{"compound": "rhombohedral sodium niobium nitride NaNbN2", "space_group": "R-3m", "system": "+1% uniaxial strain parallel to [1-100]", "method": "PBE", "energy relative to the unstrained cell [meV/atom]": 1.296, "uniaxial stress, positive in tension [GPa]": 3.607}
{"compound": "PdNi3", "space_group": "Cmmm", "system": "-2.4% biaxial strain in the (100) plane", "method": "MEAM (force field)", "energy relative to the unstrained cell [meV/atom]": 15.20, "mean in-plane stress, positive in tension [GPa]": -8.465}
{"compound": "rhombohedral hafnium niobium carbide HfNb4C5", "space_group": "R-3m", "system": "under biaxial strain of +2.4% in the (0001) plane, other dimensions fixed", "method": "r2SCAN+rVV10", "energy relative to the unstrained cell [meV/atom]": 27.65, "mean in-plane stress, positive in tension [GPa]": 15.78}
{"compound": "rhombohedral Ti3VC2N2", "space_group": "R-3m", "system": "[0001] axis strained by +1.6%, remaining dimensions unchanged", "method": "GFN1-xTB (tight binding)", "energy relative to the unstrained cell [meV/atom]": 3.018, "uniaxial stress, positive in tension [GPa]": 5.917}
{"compound": "SnSSe", "system": "sheet, -1% biaxial strain in its plane", "method": "PBEsol", "energy relative to the unstrained cell [meV/atom]": 2.303, "mean in-plane stress, positive in tension [N/m]": -0.904}
{"compound": "cinnabar-type mercury selenide", "system": "under biaxial strain of +4.5% in the (10-10) plane", "method": "MACE-MPA-0 (machine-learned potential)", "energy relative to the unstrained cell [meV/atom]": 4.353, "mean in-plane stress, positive in tension [GPa]": 0.680}
{"compound": "monoclinic SnCO4", "space_group": "Cc", "system": "under biaxial strain of +2% in the (001) plane", "method": "PBEsol", "energy relative to the unstrained cell [meV/atom]": 2.531, "mean in-plane stress, positive in tension [GPa]": 2.041}
{"compound": "Nb3SnSe2S6", "system": "2D sheet, +3% in-plane biaxial strain", "method": "PBE", "energy relative to the unstrained cell [meV/atom]": 15.41, "mean in-plane stress, positive in tension [N/m]": 2.105}
{"compound": "tin selenide", "system": "2D sheet, -2% in-plane biaxial strain", "method": "SevenNet-0 (machine-learned potential)", "remark": "doubtful", "energy relative to the unstrained cell [meV/atom]": 6.285, "mean in-plane stress, positive in tension [N/m]": -1.217}
{"compound": "gamma-titanium aluminide", "system": "under biaxial strain of +2.4% in the (100) plane", "method": "MACE-MPA-0 (machine-learned potential)", "energy relative to the unstrained cell [meV/atom]": 14.05, "mean in-plane stress, positive in tension [GPa]": 5.608}
{"compound": "lithium niobite (LiNbO2)", "system": "under biaxial strain of +1% in the (0001) plane", "method": "PBE", "energy relative to the unstrained cell [meV/atom]": 2.787, "mean in-plane stress, positive in tension [GPa]": 4.968}
{"compound": "monoclinic SnSi6Ge7", "space_group": "C2", "system": "under biaxial strain of -1% in the (100) plane", "method": "PBE", "remark": "doubtful: it includes the strain energy of another functional's geometry", "energy relative to the unstrained cell [meV/atom]": 7.217}
{"compound": "rhombohedral gallium aluminum nitride GaAlN2", "space_group": "R3m", "system": "[11-20] axis strained by +1.5%, remaining dimensions unchanged", "method": "SevenNet-0+D3(BJ) (machine-learned potential)", "energy relative to the unstrained cell [meV/atom]": 2.618, "uniaxial stress, positive in tension [GPa]": 5.146}
{"compound": "rhombohedral Zn2GeHfO6", "space_group": "R3", "system": "under biaxial strain of +1.6% in the (0001) plane", "method": "PBEsol", "energy relative to the unstrained cell [meV/atom]": 6.020, "mean in-plane stress, positive in tension [GPa]": 6.143}
{"compound": "Ga5P3As2", "space_group": "R3m", "system": "-0.75% biaxial strain in the (0001) plane", "method": "GFN1-xTB (tight binding)", "energy relative to the unstrained cell [meV/atom]": 1.144, "mean in-plane stress, positive in tension [GPa]": -1.079}
{"compound": "GeSb2SeTe3", "system": "2D sheet, uniaxial Δa/a0 = +2% at fixed transverse dimensions, with a the shortest lattice vector", "method": "PBE", "energy relative to the unstrained cell [meV/atom]": 2.125, "uniaxial stress, positive in tension [N/m]": 1.562}
{"compound": "rhombohedral magnesium metagermanate", "space_group": "R32", "system": "under biaxial strain of -1.2% in the (0001) plane", "method": "PBEsol", "energy relative to the unstrained cell [meV/atom]": 3.812, "mean in-plane stress, positive in tension [GPa]": -4.936}
{"compound": "orthorhombic Pb3SSe2", "space_group": "Immm", "system": "under biaxial strain of +2.4% in the (001) plane, other dimensions fixed", "method": "SevenNet-0 (machine-learned potential)", "energy relative to the unstrained cell [meV/atom]": 9.898, "mean in-plane stress, positive in tension [GPa]": 2.153}
{"compound": "monoclinic SnSi2O6", "space_group": "C2", "system": "under biaxial strain of -1.2% in the (010) plane", "method": "MACE-MPA-0 (machine-learned potential)", "energy relative to the unstrained cell [meV/atom]": 1.274, "mean in-plane stress, positive in tension [GPa]": -1.162}
{"compound": "wurtzite ZnS", "space_group": "P63mc", "system": "+1% biaxial strain in the (0001) plane", "method": "PBE", "energy relative to the unstrained cell [meV/atom]": 1.523, "mean in-plane stress, positive in tension [GPa]": 1.384}
{"compound": "In4PBi3", "space_group": "Amm2", "system": "-0.5% uniaxial strain along [010]", "method": "MACE-MPA-0 (machine-learned potential)", "energy relative to the unstrained cell [meV/atom]": 0.055, "uniaxial stress, positive in tension [GPa]": -0.117}
{"compound": "monoclinic barium strontium indium oxide BaSrIn2O5", "space_group": "Cc", "system": "+1.5% uniaxial strain parallel to [100]", "method": "SevenNet-0 (machine-learned potential)", "energy relative to the unstrained cell [meV/atom]": 1.020, "uniaxial stress, positive in tension [GPa]": 1.280}
{"compound": "orthorhombic TiTaGe2Si2", "space_group": "F222", "system": "under biaxial strain of +1.6% in the (001) plane", "method": "MACE-MPA-0 (machine-learned potential)", "energy relative to the unstrained cell [meV/atom]": 8.165, "mean in-plane stress, positive in tension [GPa]": 5.193}
{"compound": "cubic SiC7", "space_group": "P-43m", "system": "under biaxial strain of +2% in the (001) plane, other dimensions fixed", "method": "PBE", "energy relative to the unstrained cell [meV/atom]": 13.96, "mean in-plane stress, positive in tension [GPa]": 15.76}
{"compound": "tetragonal FePtNi6 intermetallic", "space_group": "P4/mmm", "system": "under biaxial strain of -4.5% in the (001) plane", "method": "PBEsol", "remark": "doubtful", "energy relative to the unstrained cell [meV/atom]": 50.74}
{"compound": "WS2", "space_group": "P21/c", "system": "-3% uniaxial strain along [001]", "method": "PET-OMAD-S (machine-learned potential)", "energy relative to the unstrained cell [meV/atom]": 5.777, "uniaxial stress, positive in tension [GPa]": -4.433}
{"compound": "trigonal gallium aluminum phosphide GaAlP2", "space_group": "P3m1", "system": "-3% uniaxial strain parallel to [11-20]", "method": "GFN1-xTB (tight binding)", "energy relative to the unstrained cell [meV/atom]": 6.778, "uniaxial stress, positive in tension [GPa]": -3.385}
{"compound": "zinc blende copper(I) chloride", "system": "+3% uniaxial strain parallel to [110]", "method": "GFN1-xTB (tight binding)", "energy relative to the unstrained cell [meV/atom]": 2.218, "uniaxial stress, positive in tension [GPa]": 1.164}
{"compound": "orthorhombic barium zirconium titanium oxide Ba3ZrTi2O9", "space_group": "Pmm2", "system": "+2% uniaxial strain parallel to [001]", "method": "MACE-MPA-0 (machine-learned potential)", "energy relative to the unstrained cell [meV/atom]": 1.834, "uniaxial stress, positive in tension [GPa]": 1.943}
{"compound": "monoclinic NiCu4 intermetallic", "space_group": "C2/m", "system": "under biaxial strain of -3% in the (001) plane", "method": "EAM (force field)", "energy relative to the unstrained cell [meV/atom]": 14.76, "mean in-plane stress, positive in tension [GPa]": -7.129}
{"compound": "monoclinic AlAg intermetallic", "space_group": "C2/m", "system": "under biaxial strain of -0.5% in the (100) plane", "method": "EAM (force field)", "energy relative to the unstrained cell [meV/atom]": 0.422, "mean in-plane stress, positive in tension [GPa]": -0.847}
{"compound": "trigonal cadmium zinc selenide CdZnSe2", "space_group": "P3m1", "system": "under biaxial strain of +0.5% in the (0001) plane", "method": "Stillinger-Weber (force field)", "energy relative to the unstrained cell [meV/atom]": 0.513, "mean in-plane stress, positive in tension [GPa]": 0.648}